Within ωB97X-D3(BJ), gaseous GaH3(AsH3)⁺ (doublet, cation of: (arsine)trihydridogallium) is found to have a highest Hirshfeld spin population on one lone H on the central Ga of 0.31 and a Hirshfeld spin population on the arsine ligand of 0.02.
Within RPBE//rev-vdW-DF2, AlCl* on Mo(111) (remark: the same calculation in rev-vdW-DF2 missed its lab check; some starts fell apart, so it may be short-lived) is found to have an adsorption energy (negative if bound) of -3.05 eV and a formation energy (against Al(s), HCl(g) and H2(g)) of -2.71 eV.
the gas-phase dissociative electron attachment e⁻ + WSF4 → WF4 + S⁻ was studied in r²SCAN-D4//ωB97X-D3(BJ) (remark: not checked against measurements), where its thermochemical threshold energy at 0 K equals 3.20 eV.
Within LAK on r²SCAN geometries, an In atom (neighbours O at 2.08, 2.15, 2.16, 2.20, 2.23 and 2.28 Å; nearest metal In at 3.18 Å; 4.67 Å from the defect) at an O vacancy (charge +1; the missing O was bonded to 1 In and 3 Zn; nearest metals In at 1.8 Å, Zn at 1.9 Å, Zn at 2.2 Å, Zn at 2.6 Å and Zn at 3.3 Å) in a-InZnO (In:Zn = 1:1) (remark: not checked against measurements; a learned potential made the glass; it may ionize in a larger cell; the isotropic part lacks core polarization; this form is never the stable one in HSE06) is found to have an isotropic ¹¹⁵In hyperfine coupling of 77.4 MHz, a principal ¹¹⁵In hyperfine value (smallest in size) of 72.8 MHz, a principal ¹¹⁵In hyperfine value (middle in size) of 73.7 MHz and a principal ¹¹⁵In hyperfine value (largest in size) of 85.7 MHz.
Within r²SCAN, the O–C complex (O_i–C_Si) in 4H-carborundum (4H polytype, charge 0, C1 symmetry, atom: the defect's O, with 1 C and 2 Si as neighbours) is found to have an on-site force constant (stiffest axis, with all other atoms held) of 60.9 eV/Å², an on-site force constant (middle axis, with all other atoms held) of 13.5 eV/Å² and an on-site force constant (softest axis, with all other atoms held) of 5.56 eV/Å².
A surface O atom (bonded to 2 Al, and to Hf of the adsorbate; 0.1 Å above the adsorbate-free surface's top heavy atom) beside the adsorbed product of the step HfCl4 → HfCl3* + Cl* on bare α-Al2O3 (0001) substrate (surface coverage 0.73 nm⁻²) was studied in r²SCAN ΔSCF on r²SCAN+rVV10 geometries (remark: its lab check passed, but had no case like this; the product may have lower forms), where its core-level O 1s binding energy (from the vacuum level of the adsorbate-free surface, calibrated to one measured line) equals 535.30 eV, its core-level O 1s binding-energy shift (relative to the substrate's own line) equals -0.03 eV, its initial-state part of the O 1s shift (relative to the substrate's own line) equals 0.13 eV and its final-state (screening) part of the O 1s shift (relative to the substrate's own line) equals -0.16 eV.
A Ru atom (in C8H10O2Ru; bonded to 6 C, and to Rh of the surface) of the adsorbed product of the step Ru(dmbd)(CO)3 → Ru(dmbd)(CO)2* + CO* (dmbd = 2,3-dimethylbutadiene) on bare Rh(111) surface (surface coverage 1.01 nm⁻²) was studied in PBEsol ΔSCF on r²SCAN+rVV10 geometries (remark: its lab check passed, but had no case like this; its calibration, in a metal, may not carry over; the product may have lower forms; less sure for a transition metal in a compound), where its core-level Ru 3d5/2 binding energy (from the Fermi level, calibrated to one measured line) equals 280.02 eV.
Within ωB97M-V//ωB97X-D3(BJ), bond scission in a free CoBr(CO)3 molecule to form CoBr(CO)2 and CO (remark: not checked against measurements; a ground state's spin is unsure) is found to have a bond dissociation energy at 0 K of 0.83 eV.
An O atom (bonded to 1 In and 3 Zn; 2.68 Å from the defect) at an O vacancy (charge 0; the missing O was bonded to 1 In, 1 Ga and 2 Zn; nearest metals Ga at 1.7 Å, In at 1.9 Å, Zn at 2.4 Å, Zn at 2.9 Å and Zn at 2.9 Å) in amorphous indium gallium zinc oxide with an atomic ratio of In:Ga:Zn = 3:1:2 was studied in HSE06 on r²SCAN geometries (remark: such values missed their lab check; a learned potential made the glass; includes a lasting rearrangement of the glass), where its quadrupole coupling C_Q of ¹⁷O equals -1.28 MHz.
the gas-phase reaction [Sb(OSiMe3)3]2 → 2 Sb(OSiMe3)3 was studied in r²SCAN-D4//PBE0-D3(BJ) (remark: not checked against measurements; the dimer is a loose pair), where its dissociation enthalpy at 298 K equals 58.9 kJ/mol.
H atom loss from gas-phase PH(NH2)⁻ to give P(NH2)⁻ was studied in ωB97M-V//ωB97X-D3(BJ) (remark: not checked against measurements), where its dissociation energy at 0 K equals 3.23 eV.
Within LC-ωPBE-D3(BJ)/SMD//B3LYP-D4 with no outer waters, the aqueous conversion of [Ge(C6H4O2)2(H2O)2] (octahedral, singlet, ligand bound by 4 phenolic O) to [Ge(C6H4O2)(C6H5O2)(OH)(H2O)] (trigonal bipyramidal, singlet, ligand bound by 3 phenolic O, protonated at phenolic O) (balanced by liquid water; ligand, in any protonation state: catecholate) (remark: not checked against measurements) is found to have a standard Gibbs energy change at 25 °C of 10.3 kJ/mol.
F on O's site in amorphous In2O3 (at an O site originally bonded to In at 2.06 Å, In at 2.13 Å, In at 2.21 Å, In at 2.44 Å) was studied in HISS (remark: a learned potential made the glass; not checked against measurements; one site in one model; the ion has left its site, so it's more like an interstitial near a neutral vacancy; includes a lasting rearrangement of the glass), where its transition level below conduction band (+1/-1) equals -1.04 eV.
the conversion of adsorbed NiCl2 and adsorbed hydrogen into adsorbed NiCl and adsorbed HCl on Al/Ni-terminated NiAl(110) was studied in RPBE//rev-vdW-DF2, where its activation barrier from the separately adsorbed reactants equals 1.18 eV.
the gas-phase reaction MoCl3(OH)2 → MoCl3(OH) + OH was studied in r²SCAN-D4//PBE0-D3(BJ) (remark: not checked against measurements), where its bond dissociation enthalpy at 298 K equals 293.6 kJ/mol.
Within transition-state theory on r²SCAN+rVV10, bis(ethylcyclopentadienyl)ruthenium adsorbed on a full inhibitor layer of (dimethylamino)trimethylsilane (bound by SiMe3(NMe2) + H* → SiC3H9* + C2H7N; 3.4 per nm²) on Si(100)-2×1 fully covered by H–Si–Si–OH dimers with the same orientation along the row (1.18 nm² supercell, gas pressure 10 Pa) (remark: not checked against measurements; crowded by its periodic images; with estimated vibrations) is found to have a log10 of the equilibrium fractional coverage by the intact molecule, ignoring reactions (250 °C) of -8.8.